| Crystal | Symmetry | Functional | Result |
|---|---|---|---|
| PtRb₂F₆ | No. 164 | DFT (r2SCAN) | m*_DOS (electrons) 16 m₀; effective density of states in the conduction band at 300 K 1.6e+21 cm⁻³; energy separation to the next conduction band 0.05 eV; hole eff. mass 11 m₀; hole density-of-states effective mass 21 m₀; effective density of states at the valence band edge at 300 K 2.4e+21 cm⁻³ |
| NiCaIO₆ | No. 149 | DFT (r2SCAN) | m*_DOS (electrons) 2.8 m₀; effective density of states in the conduction band at 300 K 1.2e+20 cm⁻³; energy distance to the next-lowest conduction band with the same spin orientation 0.08 eV; energy separation to the opposite-spin conduction band minimum 1.00 eV; hole eff. mass 4.5 m₀; hole density-of-states effective mass 3.7 m₀ |
| Na4AlCr3O8 | R-3m | r2SCAN+U | m*_DOS (electrons) 2.0 m₀; effective density of states in the conduction band at 300 K 7.3e+19 cm⁻³; energy distance to the next-lowest conduction band with the same spin orientation 0.09 eV; hole eff. mass 5.1 m₀; hole density-of-states effective mass 6.5 m₀; effective density of states at the valence band edge at 300 K 4.2e+20 cm⁻³ |
| CeZnPN | R-3m | DFT (r2SCAN) | m*_DOS (electrons) 4.0 m₀; effective density of states in the conduction band at 300 K 2e+20 cm⁻³; energy separation to the next conduction band 0.14 eV; hole eff. mass 0.90 m₀; hole density-of-states effective mass 2.2 m₀; effective density of states at the valence band edge at 300 K 8e+19 cm⁻³ |
| C₁₆H₁₈RuS₂ | No. 2 | r2SCAN+rVV10 | m*_DOS (electrons) 3.9 m₀; effective density of states in the conduction band at 300 K 1.9e+20 cm⁻³; energy separation to the next conduction band 0.09 eV; hole eff. mass 13 m₀; hole density-of-states effective mass 7.3 m₀; effective density of states at the valence band edge at 300 K 5e+20 cm⁻³ |
| PbMgRbCs | No. 40 | DFT (r2SCAN) | m*_DOS (electrons) 0.13 m₀; effective density of states in the conduction band at 300 K 1.2e+18 cm⁻³; energy separation to the next conduction band 0.24 eV; hole eff. mass 2.0 m₀; hole density-of-states effective mass 3.5 m₀; effective density of states at the valence band edge at 300 K 1.7e+20 cm⁻³ |
| HfMgY₂O₆ | No. 14 | DFT (r2SCAN) | m*_DOS (electrons) 1.2 m₀; effective density of states in the conduction band at 300 K 3.5e+19 cm⁻³; energy separation to the next conduction band 0.27 eV; hole eff. mass 2.2 m₀; hole density-of-states effective mass 3.0 m₀; effective density of states at the valence band edge at 300 K 1.3e+20 cm⁻³ |
| Y₂PbBr₂ | No. 166 | r2SCAN+rVV10 | m*_DOS (electrons) 1.6 m₀; effective density of states in the conduction band at 300 K 5.1e+19 cm⁻³; energy separation to the next conduction band 1.36 eV; hole eff. mass 0.75 m₀; hole density-of-states effective mass 1.8 m₀; effective density of states at the valence band edge at 300 K 6.1e+19 cm⁻³ |
| Ho₃LaS₆ | No. 11 | DFT (r2SCAN) | m*_DOS (electrons) 0.79 m₀; effective density of states in the conduction band at 300 K 1.8e+19 cm⁻³; energy separation to the next conduction band 0.62 eV; hole eff. mass 0.68 m₀; hole density-of-states effective mass 0.84 m₀; effective density of states at the valence band edge at 300 K 1.9e+19 cm⁻³ |
| FeK₂IO₆ | No. 225 | DFT (r2SCAN) | m*_DOS (electrons) 0.71 m₀; effective density of states in the conduction band at 300 K 1.5e+19 cm⁻³; energy distance to the next-lowest conduction band with the same spin orientation 0.46 eV; hole eff. mass 1.6 m₀; hole density-of-states effective mass 3.2 m₀; effective density of states at the valence band edge at 300 K 1.5e+20 cm⁻³ |
| PuBrF₂ | No. 63 | DFT (r2SCAN) | m*_DOS (electrons) 13 m₀; effective density of states in the conduction band at 300 K 1.2e+21 cm⁻³; energy distance to the next-lowest conduction band with the same spin orientation 0.00 eV; energy separation to the opposite-spin conduction band minimum 1.65 eV; hole eff. mass 30 m₀; hole density-of-states effective mass 15 m₀ |
| Ca₃Te₂S | No. 164 | r2SCAN+rVV10 | m*_DOS (electrons) 1.0 m₀; effective density of states in the conduction band at 300 K 2.5e+19 cm⁻³; energy separation to the next conduction band 1.43 eV; hole eff. mass 0.60 m₀; hole density-of-states effective mass 0.97 m₀; effective density of states at the valence band edge at 300 K 2.4e+19 cm⁻³ |
| FeNiRb₂S₄ | No. 70 | r2SCAN+rVV10 | m*_DOS (electrons) 3.3 m₀; effective density of states in the conduction band at 300 K 1.5e+20 cm⁻³; energy distance to the next-lowest conduction band with the same spin orientation 0.00 eV; energy separation to the opposite-spin conduction band minimum 0.68 eV; hole eff. mass 0.67 m₀; hole density-of-states effective mass 1.8 m₀ |
| Mn₂MgSe₃ | No. 71 | DFT (r2SCAN) | m*_DOS (electrons) 1.1 m₀; effective density of states in the conduction band at 300 K 2.9e+19 cm⁻³; energy distance to the next-lowest conduction band with the same spin orientation 0.26 eV; hole eff. mass 0.59 m₀; hole density-of-states effective mass 1.4 m₀; effective density of states at the valence band edge at 300 K 4.3e+19 cm⁻³ |
| NpKRb₂O₄ | No. 12 | DFT (r2SCAN) | m*_DOS (electrons) 18 m₀; effective density of states in the conduction band at 300 K 2e+21 cm⁻³; energy distance to the next-lowest conduction band with the same spin orientation 0.00 eV; energy separation to the opposite-spin conduction band minimum 0.47 eV; hole eff. mass 18 m₀; hole density-of-states effective mass 13 m₀ |
| BiMg₂O₆As | No. 63 | DFT (r2SCAN) | m*_DOS (electrons) 2.2 m₀; effective density of states in the conduction band at 300 K 8.4e+19 cm⁻³; energy separation to the next conduction band 0.93 eV; hole eff. mass 3.4 m₀; hole density-of-states effective mass 7.0 m₀; effective density of states at the valence band edge at 300 K 4.6e+20 cm⁻³ |
| BiSm₃Na₄Se₈ | No. 166 | r2SCAN+rVV10 | m*_DOS (electrons) 1.1 m₀; effective density of states in the conduction band at 300 K 2.8e+19 cm⁻³; energy separation to the next conduction band 0.00 eV; hole eff. mass 1.1 m₀; hole density-of-states effective mass 3.8 m₀; effective density of states at the valence band edge at 300 K 1.9e+20 cm⁻³ |
| LiBaZr2F11 | I4/m | DFT (r2SCAN) | m*_DOS (electrons) 27 m₀; effective density of states in the conduction band at 300 K 3.6e+21 cm⁻³; energy separation to the next conduction band 0.00 eV; hole eff. mass 9.1 m₀; hole density-of-states effective mass 11 m₀; effective density of states at the valence band edge at 300 K 9.4e+20 cm⁻³ |
| RaRuTeO6 | P312 | DFT (r2SCAN) | m*_DOS (electrons) 28 m₀; effective density of states in the conduction band at 300 K 3.6e+21 cm⁻³; energy distance to the next-lowest conduction band with the same spin orientation 0.00 eV; hole eff. mass 2.6 m₀; hole density-of-states effective mass 5.1 m₀; effective density of states at the valence band edge at 300 K 2.9e+20 cm⁻³ |
| Cu3InO6 | Cmmm | DFT (r2SCAN) | m*_DOS (electrons) 7.7 m₀; effective density of states in the conduction band at 300 K 5.3e+20 cm⁻³; energy distance to the next-lowest conduction band with the same spin orientation 0.00 eV; hole eff. mass 2.1 m₀; hole density-of-states effective mass 4.9 m₀; effective density of states at the valence band edge at 300 K 2.7e+20 cm⁻³ |
| TaAlSrO₅ | No. 15 | DFT (r2SCAN) | m*_DOS (electrons) 2.7 m₀; effective density of states in the conduction band at 300 K 1.1e+20 cm⁻³; energy separation to the next conduction band 0.02 eV; hole eff. mass 2.8 m₀; hole density-of-states effective mass 4.6 m₀; effective density of states at the valence band edge at 300 K 2.5e+20 cm⁻³ |
| MnNaBO₃ | No. 15 | r2SCAN+U | m*_DOS (electrons) 0.50 m₀; effective density of states in the conduction band at 300 K 9e+18 cm⁻³; energy distance to the next-lowest conduction band with the same spin orientation 1.38 eV; hole eff. mass 8.0 m₀; hole density-of-states effective mass 7.4 m₀; effective density of states at the valence band edge at 300 K 5e+20 cm⁻³ |
| Cr₃Sr₅O₁₂F | No. 4 | r2SCAN+U | m*_DOS (electrons) 4.2 m₀; effective density of states in the conduction band at 300 K 2.2e+20 cm⁻³; energy distance to the next-lowest conduction band with the same spin orientation 0.00 eV; energy separation to the opposite-spin conduction band minimum 0.88 eV; hole eff. mass 37 m₀; hole density-of-states effective mass 15 m₀ |
| Pd₃As₂S₈ | No. 164 | r2SCAN+rVV10 | m*_DOS (electrons) 0.81 m₀; effective density of states in the conduction band at 300 K 1.8e+19 cm⁻³; energy separation to the next conduction band 0.85 eV; hole eff. mass 1.6 m₀; hole density-of-states effective mass 2.8 m₀; effective density of states at the valence band edge at 300 K 1.1e+20 cm⁻³ |
| VSnO₄ | No. 109 | r2SCAN+U | m*_DOS (electrons) 15 m₀; effective density of states in the conduction band at 300 K 1.4e+21 cm⁻³; energy distance to the next-lowest conduction band with the same spin orientation 0.11 eV; hole eff. mass 7.4 m₀; hole density-of-states effective mass 8.7 m₀; effective density of states at the valence band edge at 300 K 6.4e+20 cm⁻³ |
| Cu₂YGdO₂Se₂ | No. 99 | DFT (r2SCAN) | m*_DOS (electrons) 0.30 m₀; effective density of states in the conduction band at 300 K 4.1e+18 cm⁻³; energy distance to the next-lowest conduction band with the same spin orientation 0.41 eV; hole eff. mass 0.87 m₀; hole density-of-states effective mass 2.4 m₀; effective density of states at the valence band edge at 300 K 9.6e+19 cm⁻³ |
| CdHgK₂F₆ | No. 14 | DFT (r2SCAN) | m*_DOS (electrons) 0.53 m₀; effective density of states in the conduction band at 300 K 9.7e+18 cm⁻³; energy separation to the next conduction band 1.57 eV; hole eff. mass 1.3 m₀; hole density-of-states effective mass 6.4 m₀; effective density of states at the valence band edge at 300 K 4.1e+20 cm⁻³ |
| C2H6N8O3Pb | P21/c | r2SCAN+rVV10 | m*_DOS (electrons) 5.9 m₀; effective density of states in the conduction band at 300 K 3.6e+20 cm⁻³; energy separation to the next conduction band 0.00 eV; hole eff. mass 8.5 m₀; hole density-of-states effective mass 11 m₀; effective density of states at the valence band edge at 300 K 8.8e+20 cm⁻³ |
| Na3PS4 | I-43m | DFT (r2SCAN) | m*_DOS (electrons) 0.62 m₀; effective density of states in the conduction band at 300 K 1.2e+19 cm⁻³; energy separation to the next conduction band 1.90 eV; hole eff. mass 1.3 m₀; hole density-of-states effective mass 2.7 m₀; effective density of states at the valence band edge at 300 K 1.1e+20 cm⁻³ |
| Ag₂BaSeS | No. 108 | r2SCAN+rVV10 | m*_DOS (electrons) 0.21 m₀; effective density of states in the conduction band at 300 K 2.3e+18 cm⁻³; energy separation to the next conduction band 0.85 eV; hole eff. mass 1.7 m₀; hole density-of-states effective mass 4.8 m₀; effective density of states at the valence band edge at 300 K 2.6e+20 cm⁻³ |
| BiEu₂K₂Sb | No. 99 | r2SCAN+rVV10 | m*_DOS (electrons) 0.55 m₀; effective density of states in the conduction band at 300 K 1e+19 cm⁻³; energy distance to the next-lowest conduction band with the same spin orientation 0.05 eV; energy separation to the opposite-spin conduction band minimum 0.33 eV; hole density-of-states effective mass 41 m₀; effective density of states at the valence band edge at 300 K 6.5e+21 cm⁻³ |
| NpAuNaTe₃ | No. 63 | r2SCAN+rVV10 | m*_DOS (electrons) 4.6 m₀; effective density of states in the conduction band at 300 K 2.5e+20 cm⁻³; energy distance to the next-lowest conduction band with the same spin orientation 0.00 eV; hole eff. mass 1.3 m₀; hole density-of-states effective mass 3.7 m₀; effective density of states at the valence band edge at 300 K 1.8e+20 cm⁻³ |